When Al3MoO6 (space group Ia-3) is calculated with r2SCAN+U, the magnetic moment is 0.0 Bohr magnetons per atom.
When hexagonal NiEr2As2 (space group #194) is calculated with r2SCAN meta-GGA, the volumetric mass density is 9.06 g/cm³, the decomposition energy (negative if stable) is 30 meV/atom and the DOS at E_F is 0.21 per eV per atom.
When triclinic Mo2Cr2Te5 (space group #2) is calculated with r2SCAN+rVV10 (remark: the magnetic order is undecided), the magnetic moment is 0.0 Bohr magnetons per atom.
When Ba3Re2O9 (space group R-3m) is calculated with HSE06 hybrid DFT, the ΔH_f is -2.3 eV/atom.
We ran r2SCAN+rVV10 on triclinic Mo2MgSe7 (space group #1) and found that its volumetric mass density is 5.62 g/cm³, its decomposition energy (negative if stable) is 258 meV/atom and its cohesive energy E_c is 3.77 eV/atom.
When orthorhombic AlFeGe2 (space group #64) is calculated with r2SCAN meta-GGA, the volumetric mass density is 6.15 g/cm³, the decomposition energy (negative if stable) is 208 meV/atom, the cohesive energy E_c is 3.92 eV/atom and the DOS at E_F is 0.41 per eV per atom.
We ran r2SCAN+rVV10 on monoclinic MnCuOSe (space group #7) and found that its volumetric mass density is 5.55 g/cm³, its decomposition energy (negative if stable) is 63 meV/atom, its cohesive energy E_c is 4.35 eV/atom and its DOS at E_F is 0.30 per eV per atom.
We ran r2SCAN+U+rVV10 on CoMo2F12 (space group P-1) and found that its ΔH_f is -2.6 eV/atom.
We ran r2SCAN+U on triclinic Ba3Fe6O20As4 (space group #2) and found that its ΔH_f is -1.9 eV/atom.
When tetragonal Ru4Pr8O19 (space group #81) is calculated with r2SCAN meta-GGA (remark: 4f moments left out), the magnetic moment is 0.0 Bohr magnetons per atom.
We ran r2SCAN+rVV10 on orthorhombic Al10Cd3Cu2Fe9Mg4 (space group #47) and found that its incompressibility is 94 GPa.
We ran r2SCAN+U on orthorhombic Mn3Ni2Cd3O8 (space group #21) and found that its cell volume per atom is 11 Å3/atom.
When orthorhombic RhVGe(210) (space group #62) is calculated with r2SCAN meta-GGA, the workfunction is 4.5 eV.
When monoclinic IrNi2O5 (space group #14) is calculated with r2SCAN+U, the cell volume per atom is 10 Å3/atom.
We ran AMSET (on r2SCAN's bands) on NaInTe2 (space group I-42d) (light: 520, lifetime: 1, gap: HSE06, bands: semilocal) and found that its electron mobility μ_n in the solar cell is 94.5 cm²/Vs and its hole mobility in the cell is 24.6 cm²/Vs.
We ran r2SCAN+rVV10 on triclinic GaP3N6 (space group #2) and found that its volumetric mass density is 3.83 g/cm³, its decomposition energy (negative if stable) is -60 meV/atom and its cohesive energy E_c is 4.82 eV/atom.
We ran r2SCAN+rVV10 on monoclinic GeV2S5 (space group #5) and found that its cell volume per atom is 21 Å3/atom.
We ran r2SCAN meta-GGA on Ba2Ge17 (space group Fd-3m) and found that its cell volume per atom is 26 Å3/atom.
We ran r2SCAN+rVV10 on Nb2OTe2 (space group P-1) and found that its ΔH_f is -1.2 eV/atom.
We ran r2SCAN meta-GGA on monoclinic Ga2Mg3O4 (space group #11) and found that its magnetic moment is 0.0 Bohr magnetons per atom.
We ran r2SCAN meta-GGA on Cr2Ge (space group P-62m) and found that its magnetic moment is 0.0 Bohr magnetons per atom.
We ran r2SCAN+rVV10 on GeIrF8 (space group C2/c) and found that its volumetric mass density is 5.75 g/cm³, its decomposition energy (negative if stable) is 9 meV/atom and its cohesive energy E_c is 3.95 eV/atom.
We ran r2SCAN meta-GGA on RuSiO4 (space group C2/m) and found that its ΔH_f is -1.9 eV/atom.
When AuCrS2 (space group P63/mmc) is calculated with HSE06 hybrid DFT, the calculated direct band gap is 2.72 eV and the volumetric mass density is 6.69 g/cm³.